We ran r2SCAN+rVV10 on tetragonal (P42/nmc) HfO2 with Sc on 9.38% of the cation sites and V on 9.38% of the cation sites (stress-free, one quasi-random Hf26Sc3V3O64 cell) (remark: the tetragonal cell is distorted, and is tetragonal only on average; the cell is held, and may deform if free) and found that its ⟨Z*⟩ of Sc is 4.08 e, its ⟨Z*⟩ of Hf is 5.32 e, its ⟨Z*⟩ of V is 5.04 e and its ⟨Z*⟩ of O is -2.59 e.